We ran r2SCAN+U on beta-Sr2CrO4(100) (space group Pna21) (terminated by O (out of SrO), with Sr, SrO2, Cr, O, O, Cr, SrO2, O, Sr, SrO, SrO, O, Cr, O, O and CrO beneath, from the bulk band edges) and found that its EA is 1.03 eV.
We ran HSE06 on the (110) surface of Cu2Al2Se3S (space group C2) (ending in Cu over Se, from the bulk band edges) and found that its EA is 3.37 eV.